Q: What does CCSD(T)//ωB97X-D3(BJ) give for gaseous MgCp(SiH3) (name: (cyclopentadienyl)(silyl)magnesium) (remark: not checked against measurements)?
A: The IE_v is 8.95 eV, the adiabatic ionization potential is 8.18 eV, the electron affinity (adiabatic) is 0.17 eV and the vertical electron detachment energy of the anion is 0.79 eV.

Q: What does ωB97M-V//ωB97X-D3(BJ) give for gaseous P(OH)(OiPr)2 (name: hydroxydiisopropoxyphosphine) (remark: not checked against measurements)?
A: The IE_v is 9.11 eV, the adiabatic ionization potential is 7.98 eV, the adiabatic electron affinity for forming the anion as weakly bound fragments is 0.03 eV and the vertical detachment energy (VDE) of the anion as a loosely bound fragment complex is 1.35 eV.

Task: estimate the CCSD(T)//ωB97X-D3(BJ) result for gaseous Nb(NtBu)Br (name: bromo(tert-butylimido)niobium) (remark: not checked against measurements).
Answer: IE_v 6.87 eV, adiabatic ionization potential 6.72 eV, electron affinity (vertical) 1.11 eV, electron affinity (adiabatic) 1.54 eV and vertical electron detachment energy of the anion 1.77 eV

Task: estimate the CCSD(T)//ωB97X-D3(BJ) result for gaseous SbCl3(py) (name: trichloro(pyridine)antimony) (remark: not checked against measurements).
Answer: IE_v 9.37 eV, adiabatic ionization potential 8.64 eV and electron affinity (vertical) 0.15 eV

Task: estimate the PBE0-D3(BJ)//ωB97X-D3(BJ) result for gaseous SbCl3(NMe3) (name: trichloro(trimethylamine)antimony) (remark: not checked against measurements).
Answer: IE_v 8.86 eV, adiabatic ionization potential (cation consists of loosely bound fragments) 7.65 eV, electron affinity (adiabatic) 1.57 eV and vertical electron detachment energy of the anion 3.34 eV

Task: estimate the r2SCAN-D4//ωB97X-D3(BJ) result for gaseous V(tBu)Cl3 (name: (tert-butyl)trichlorovanadium) (remark: not checked against measurements; this method's vertical and adiabatic electronic energies are in an impossible order, so at least one is poor).
Answer: IE_v 8.01 eV and IP_ad (cation rearranges during geometry optimization) 8.32 eV

Task: estimate the r2SCAN-D4//ωB97X-D3(BJ) result for gaseous Sc(OMe)3 (name: trimethoxoscandium) (remark: not checked against measurements; this method's vertical and adiabatic electronic energies are in an impossible order, so at least one is poor).
Answer: IE_v 8.42 eV and adiabatic ionization potential 8.53 eV

Task: estimate the ωB97M-V//ωB97X-D3(BJ) result for gaseous VCl3(SMe) (name: trichloro(methanethiolato)vanadium) (remark: not checked against measurements; unsure, as CCSD(T) disagrees).
Answer: IE_v 9.13 eV, adiabatic ionization potential 8.94 eV and electron affinity (vertical) 3.16 eV

Task: estimate the r2SCAN-D4//ωB97X-D3(BJ) result for gaseous TiCl3(dmae) (name: trichloro(2-dimethylaminoethoxo)titanium) (remark: not checked against measurements).
Answer: IE_v 9.48 eV, IP_ad (cation rearranges during geometry optimization) 7.91 eV, electron affinity (vertical) 1.13 eV, electron affinity (adiabatic) 1.71 eV and vertical electron detachment energy of the anion 2.05 eV

Q: What does CCSD(T)//ωB97X-D3(BJ) give for gaseous NbFCl4 (name: tetrachlorofluoroniobium) (remark: not checked against measurements)?
A: The IE_v is 11.46 eV, the adiabatic ionization potential is 10.46 eV, the electron affinity (vertical) is 2.48 eV, the electron affinity (adiabatic) is 3.22 eV and the vertical electron detachment energy of the anion is 3.47 eV.

Q: What does B2GP-PLYP-D3(BJ)//ωB97X-D3(BJ) give for gaseous NbCl5(NCMe) (name: (acetonitrile)pentachloroniobium) (remark: not checked against measurements)?
A: The IE_v is 10.14 eV, the adiabatic ionization potential is 9.29 eV, the electron affinity (vertical) is 2.15 eV and the vertical detachment energy (VDE) of the anion as a loosely bound fragment complex is 3.60 eV.

Q: What does CCSD(T)//ωB97X-D3(BJ) give for gaseous SeMe(OtBu) (name: (tert-butoxo)(methyl)selenium) (remark: not checked against measurements)?
A: The IE_v is 8.27 eV, the adiabatic ionization potential is 7.77 eV, the electron affinity (adiabatic) is 0.34 eV and the vertical electron detachment energy of the anion is 1.95 eV.